DFT results

| crystal | space group | system | theory | remark | result | lab value |
|---|---|---|---|---|---|---|
| SiWZr | Ima2 | - | MACE-MPA-0 (machine-learned potential) | without LO-TO splitting | top zone-centre optical mode 267 cm-1 | - |
| CdHgS3Zn | Imm2 | (010)-oriented surface, 7.9 Å thick film | PBE+D3(BJ) | - | IP 5.71 eV | - |
| Ge4TeS3 | Pm-3m | - | MS2 | - | cell volume per atom 21.4 A^3/atom | - |
| Ta2C | R-3m | (11-20) surface, 7.7 Å film | r2SCAN+SOC | - | work function Φ 3.85 eV | - |
| S3SeTiZr | P3m1 | lutetium on the zirconium site, 1 out of 4 | PET-OMat-S (machine-learned potential) | doubtful: it includes the strain energy of another functional's geometry | substitutional energy 0.40 eV | - |
| AlGaIn2N4 | I-4 | neutral aluminum-site vacancy, 32-atom supercell | PBEsol | - | calculated E_LUMO − E_HOMO 0.112 eV | - |
| Co2FeNi | I-4m2 | (100)-oriented surface, 3.5 Å thick film | WC | - | density of states within about 0.2 eV of the Fermi energy 1.294 states/eV per atom; spin polarisation near the Fermi level -69.78 %; largest local magnetic moment (spin contribution) 3.015 Bohr magnetons | - |
| Ni4GeSi3 | Pmm2 | - | r2SCAN | - | a-axis length 3.143 angstrom; lattice constant b 6.393 angstrom; c-axis length 4.690 angstrom | - |
| CoFeNi | - | slab model of the (100) surface, thickness ≈ 12 Å, indexed as {0001} in the underlying hexagonal cell | r2SCAN | - | net spin moment 1.70 μB per atom | - |
| ordered Cd0.25Zn0.75S | - | slab model of the (11-20) surface, ca. 8 Å thick, in the ordered crystal's own setting | HSE06@PBE | - | calculated energy band gap 3.31 eV | - |
| GeSiTi | Fdd2 | - | PBEsol | - | heat of formation -0.58 eV per atom | - |
| In3S4Tl | I-42m | - | PBEsol | - | maximum zone-centre vibrational frequency of the computational cell 315.2 cm-1 | - |
| CaClF | P6_3/mmc | - | PBEsol | doubtful: it includes the strain energy of another functional's geometry | heat of formation -3.17 eV per atom | - |
| Au2Cu | P-3m1 | neutral hydrogen at an interstitial site, 27-atom supercell | PBE | - | density of states within about 0.4 eV of the Fermi energy 0.293 states/eV per atom | - |
| CuPt-type In0.5Ga0.5P | - | (11-20)-oriented surface, 8.1 Å thick film | HSE06@PBE | - | calculated energy band gap 2.04 eV | bulk In0.5Ga0.5P (CuPt-ordered, R3m): band gap = 1.8 eV (298 K, approximate, spontaneously ordered sample) |
| ordered Ga0.5Al0.5N | Cm | germanium on the gallium site (site 1 of 2), 1 out of 8 | PBE | - | a-axis length 11.70 angstrom; lattice constant b 3.186 angstrom; c-axis length 5.511 angstrom; average distance from the impurity site to the 4 nearest atoms 1.966 angstrom; volume change per atom 1.198 % | - |
| CoCu | P-6m2 | - | PW91 | - | net spin moment 0.76 μB per atom | - |
| TeZn | I-4m2 | lithium on the zinc site, 6.25% Li-doped, under +1.5% (001) epitaxial strain | PBEsol | - | a-axis length 4.356 angstrom; c-axis length 5.924 angstrom; average distance from the impurity site to the 4 nearest atoms 2.671 angstrom; volume change per atom -0.149 % | - |
| Au | - | slab model of the (311) surface, thickness ≈ 12 Å, Fe substituted for the outermost Au | PBEsol | - | density of states within about 0.2 eV of the Fermi energy 0.812 states/eV per atom; spin polarisation near the Fermi level -54.93 %; largest local magnetic moment (spin contribution) 3.079 Bohr magnetons | - |
| CHf4N3 | Cmmm | neutral nitrogen-site vacancy (site 1 of 2), 32-atom supercell | PBEsol | - | density of states within about 0.4 eV of the Fermi energy 0.260 states/eV per atom | - |
| S2SnTa | P6_3/mmc | iodine on the sulfur site, 1 out of 16 | PBE | doubtful | density of states within about 0.4 eV of the Fermi energy 0.280 states/eV per atom | - |
| pyrite-type PdSe2 | - | (110)-oriented surface, 4.5 Å thick film | optB88-vdW | - | electron affinity (EA) 5.15 eV | PdSe2 (Pbca): electron affinity = 4.35 eV (nanostructure, 10.5 nm thick nanosheet) |
| LaSe4Y3 | Pm-3m | - | vdW-DF | - | cell volume per atom 26.6 A^3/atom | - |
| Cd2HgZn2S5 | Cm | Se substituting for S (site 2 of 5), 1 in 15 | HSE06@PBE | - | calculated maximum gap around the Fermi energy 1.551 eV; calculated E_LUMO − E_HOMO 1.551 eV | - |